Simulation summary

1. cubic CsPbCl3 [Pm-3m]: DFT-PBE energy of formation -1.57 eV per atom
2. In2GaAlN4 [P3m1, No. 156]: DFT-PBEsol hole mass (harmonic mean over directions) 0.272 m_e